Within rev-vdW-DF2, the reaction H2* → 2 H* on Si-terminated tetragonal MoSi2(112) precovered with 3.2 CH per nm² (1.24 nm² cell) (remark: this method missed its lab check on clean surfaces' barriers; the surface itself rearranges) is found to have an activation energy from the adsorbed reactant of 0.58 eV, a reverse activation barrier from the separately adsorbed products of 1.87 eV and a transition-state energy referenced to the vapor-phase reactant of 0.50 eV.
SiH2Cl(a) → SiH2(a) + Cl(a) on the Si-terminated (110) face of Mo3Si was studied in r2SCAN+rVV10//rev-vdW-DF2 (remark: the same calculation in rev-vdW-DF2 missed its lab check), where its activation energy from the adsorbed reactant equals 0.11 eV.
Within rev-vdW-DF2, the elementary step CH2CCHC(CH2)O* + * → CH2CCHCCH2* + O* on Mo(111) (remark: this method missed its lab check) is found to have an activation energy from the adsorbed reactant of 0.88 eV.
Within r2SCAN+rVV10//rev-vdW-DF2, ligand dissociation Ru(CH2C(CH)CH2)(CO)3* → Ru(CO)3* + CH2C(CH)CH2* on the (0001) facet of Ru (remark: the same calculation in rev-vdW-DF2 missed its lab check; a ligand is bound by another atom than usual; only an estimate, as no saddle converged) is found to have an activation energy from the adsorbed reactant of 0.59 eV.
Within rev-vdW-DF2, dissociation of adsorbed SiCl2F2 into adsorbed SiCl2F and an adsorbed F atom on Si-terminated PtSi(011) (axes b < a < c) (remark: this method missed its lab check) is found to have an activation energy from the adsorbed reactant of 0.80 eV and a transition-state energy referenced to the vapor-phase reactant of 0.48 eV.
RuO4* → RuO3* + O* on Ru-precovered, Al-terminated RuAl(100) (22.3 Ru/nm²) (1.07 nm² cell) was studied in RPBE//rev-vdW-DF2 (remark: the program warned about an electronic state; it may split as it lands; the surface itself rearranges; the layer rearranges into a lower form than its reference; the layer is metastable), where its activation energy from the adsorbed reactant equals 1.51 eV.
Ir(CH2CHCH2)(CO)3* → Ir(CO)3* + CH2CHCH2* on Al/Ir-terminated IrAl(110) was studied in RPBE//rev-vdW-DF2, where its activation energy from the adsorbed reactant equals 0.27 eV and its transition-state energy referenced to the vapor-phase reactant equals -1.42 eV.
the surface reaction SiI2N(C(CH3)(NCH3))(CH3)(ads) → Me-amd(ads) + SiI2(ads) on RuSi(110) (CsCl structure type, Ru/Si termination) (Me-amd: N,N'-dimethylacetamidinate) was studied in optB88-vdW//rev-vdW-DF2 (remark: the same calculation in rev-vdW-DF2 missed its lab check; further bonds break past the saddle), where its activation energy from the adsorbed reactant equals 0.49 eV.
TiH(NH2)F* → TiHF* + NH2* on N/Ti-terminated TiN(100) was studied in optB88-vdW//rev-vdW-DF2 (remark: the same calculation in rev-vdW-DF2 missed its lab check), where its activation energy from the adsorbed reactant equals 1.54 eV.
the reaction Cu(iPr-amd)* → Cu(CH3CH(CH2)NC(CH3)NCH(CH3)CH3)* + H* on Al-terminated θ-CuAl2(001) (iPr-amd: N,N'-diisopropylacetamidinate) was studied in optB88-vdW//rev-vdW-DF2 (remark: the same calculation in rev-vdW-DF2 missed its lab check), where its activation energy from the adsorbed reactant equals 1.51 eV and its transition-state energy referenced to the vapor-phase reactant equals -2.92 eV.
the reaction Ti(CH3)2(Cp)* → Ti(CH3)2* + (Cp)* on Si-terminated C54-TiSi2(111) was studied in r2SCAN+rVV10//rev-vdW-DF2 (remark: the same calculation in rev-vdW-DF2 missed its lab check; the path may rise further; only an estimate, as no saddle converged), where its activation energy from the adsorbed reactant equals 1.19 eV.
Within RPBE//rev-vdW-DF2, the elementary step CHCHCHC* + * → CCHCHC* + H* on Co(0001) is found to have an activation energy from the adsorbed reactant of 0.50 eV.
Within r2SCAN+rVV10//rev-vdW-DF2, the reaction CH2C(CH)NCH* → CHC(CH)NCH* + H* on Si-terminated CoSi2(111) (remark: the same calculation in rev-vdW-DF2 missed its lab check) is found to have an activation energy from the adsorbed reactant of 0.91 eV.
Within optB88-vdW//rev-vdW-DF2, the elementary step CH3C(CH3)NH* + * → CH3C(CH3)N* + H* on W(110) (remark: the same calculation in rev-vdW-DF2 missed its lab check) is found to have an activation energy from the adsorbed reactant of 0.67 eV and a transition-state energy referenced to the vapor-phase reactant of -1.57 eV.
the elementary step *SiClOCH(CH2N(CH3)2)(CH3) → *SiOCH(CH2N(CH3)2)(CH3) + *Cl over NiSi2(111) (Si-terminated) was studied in RPBE//rev-vdW-DF2, where its activation energy from the adsorbed reactant equals 0.18 eV.
Within RPBE//rev-vdW-DF2, the reaction AlHCl* → AlH* + Cl* on Cu(111) is found to have an activation energy from the adsorbed reactant of 0.72 eV.
N(CH3)3 transfer from adsorbed AlH2(N(CH3)3) to the Ir(111) surface (leaving adsorbed AlH2) was studied in r2SCAN+rVV10//rev-vdW-DF2 (remark: the same calculation in rev-vdW-DF2 missed its lab check), where its activation energy from the adsorbed reactant equals 1.72 eV.
the surface reaction cyclo[CH(SiCl)CHCHCHCH]* → (C5H5)* + SiCl* over the Ni/Si-terminated (111) plane of NiSi was studied in rev-vdW-DF2 (remark: this method missed its lab check; the saddle has no imaginary mode on a rigid slab), where its activation energy from the adsorbed reactant equals 0.61 eV.
Within rev-vdW-DF2, the surface step SiBr(ads) → Br(ads) + Si(ads) on TaSi2(10-12) with Si termination (remark: this method missed its lab check; the saddle has no imaginary mode on a rigid slab; an earlier saddle may be higher) is found to have an activation energy from the adsorbed reactant of 0.51 eV.
Al(CH3)Cl2* → AlCl2* + CH3* on Al/Sc-terminated Al3Sc(111) was studied in rev-vdW-DF2 (remark: this method missed its lab check), where its activation energy from the adsorbed reactant equals 0.79 eV and its transition-state energy referenced to the vapor-phase reactant equals -0.91 eV.
HCN* → CH* + N* on Rh(111) already carrying 2.0 × 10¹⁴ CN/cm² (1.01 nm² cell) was studied in rev-vdW-DF2 (remark: this method missed its lab check on clean surfaces' barriers), where its activation energy from the adsorbed reactant equals 0.85 eV, its reverse activation barrier from the separately adsorbed products equals 1.54 eV and its change in apparent activation energy relative to the clean surface, both measured from the gas phase equals 0.06 eV.
Within RPBE//rev-vdW-DF2, CH3CH2CH2(a) → CH3CHCH2(a) + H(a) on the Al-terminated (110) face of Al3Ta is found to have an activation energy from the adsorbed reactant of 1.12 eV.
CH3NHC* -> CH2NHC* + H* on δ-Ni2Si(100) with Ni termination, in the b < a < c setting was studied in RPBE//rev-vdW-DF2, where its activation energy from the adsorbed reactant equals 1.02 eV.
the elementary step AlH3Cl* → AlH3* + Cl* at the Al/Co-terminated (110) surface of CoAl was studied in r2SCAN+rVV10//rev-vdW-DF2 (remark: the same calculation in rev-vdW-DF2 missed its lab check; the slab's lower magnetic state isn't used), where its activation energy from the adsorbed reactant equals 0.04 eV.
the surface reaction AlBrI3* → AlBrI2* + I* on the Al-terminated γ-TiAl(110) surface was studied in RPBE//rev-vdW-DF2, where its activation energy from the adsorbed reactant equals 0.00 eV.